DFT results

RuO4 adsorbed on a full inhibitor layer of butylphosphonic acid (bound by BuPO3H2 → PC4H10O3* + ½ H2; 5.7 per nm²), less one molecule per cell, on Ru (0001), bare (in-plane cell area 1.57 nm², pressure of the gas 10 Pa) was studied in transition-state theory on optB88-vdW//r2SCAN+rVV10 (remark: not checked against measurements; it binds more strongly between the inhibitors; the adsorbed precursor is ionized, so this holds only at about one per cell; the reference layer relaxed to a lower form; with estimated vibrations), where its log10 of the equilibrium fractional coverage by the intact molecule at 250 °C, ignoring reactions equals 0.0.
RuO4 adsorbed on a full inhibitor layer of CF3COOH (bound by CF3COOH + NH2* → C2O2F3* + NH3; 3.4 per nm²), less one molecule per cell, on amorphous Si3N4 film surface with NH2 and NH site densities of 4.3 and 4.3 nm⁻², respectively (in-plane cell area 1.16 nm², pressure of the gas 10 Pa) was studied in transition-state theory on optB88-vdW//r2SCAN+rVV10 (remark: not checked against measurements; one patch of a glass that a learned potential made; the slab has a lower form; with estimated vibrations), where its log10 of the equilibrium fractional coverage by the intact molecule at 250 °C, ignoring reactions equals -6.0.
HfCl4 adsorbed on a full inhibitor layer of methanesulfonic acid (bound by MeSO3H + OH* → CH3SO3* + H2O; 3.4 per nm²), less one molecule per cell, on amorphous SiO2 with 4.1×10¹⁴ OH/cm² (in-plane cell area 1.45 nm², pressure of the gas 10 Pa) was studied in transition-state theory on HSE06-D3(BJ)//r2SCAN+rVV10 (remark: not checked against measurements; one patch of a glass that a learned potential made; the slab has a lower form; with estimated vibrations), where its log10 of the equilibrium fractional coverage by the intact molecule at 250 °C, ignoring reactions equals -1.7.
Dicarbonyl(methylcyclopentadienyl)(nitrosyl)molybdenum adsorbed on a full inhibitor layer of butanethiol (bound by BuSH → C4H9* + S* + ½ H2; 2.7 per nm²) on W (110), bare (in-plane cell area 1.48 nm², pressure of the gas 10 Pa) was studied in transition-state theory on rev-vdW-DF2//r2SCAN+rVV10 (remark: not checked against measurements; with estimated vibrations), where its log10 of the equilibrium fractional coverage by the intact molecule at 250 °C, ignoring reactions equals -8.2.
Tricarbonyl(cycloheptatriene)molybdenum adsorbed on a full inhibitor layer of bis(dimethylamino)dimethylsilane (bound by SiMe2(NMe2)2 + H* → SiC4H12N* + C2H7N; 1.8 per nm²) on amorphous Al2O3 with 7.2×10¹⁴ OH/cm² (in-plane cell area 1.11 nm², pressure of the gas 10 Pa) was studied in transition-state theory on optB88-vdW//r2SCAN+rVV10 (remark: not checked against measurements; one patch of a glass that a learned potential made; the slab has a lower form; with estimated vibrations), where its log10 of the equilibrium fractional coverage by the intact molecule at 250 °C, ignoring reactions equals -6.6.
Tricarbonyl(trimethylenemethane)ruthenium adsorbed on a full inhibitor layer of acetic acid (bound by AcOH + OH* → C2H3O2* + H2O; 6.7 per nm²), less one molecule per cell, on amorphous HfO2 with 6.7×10¹⁴ OH/cm² (in-plane cell area 1.19 nm², pressure of the gas 10 Pa) was studied in transition-state theory on optB88-vdW//r2SCAN+rVV10 (remark: not checked against measurements; one patch of a glass that a learned potential made; with estimated vibrations), where its log10 of the equilibrium fractional coverage by the intact molecule at 250 °C, ignoring reactions equals -7.8.
Within transition-state theory on r2SCAN+rVV10, 1-octanethiol adsorbed on clean TiN(100) (in-plane cell area 1.78 nm², pressure of the gas 10 Pa) (remark: not checked against measurements) is found to have a log10 of the equilibrium fractional coverage by the intact molecule at 250 °C, ignoring reactions of -1.3.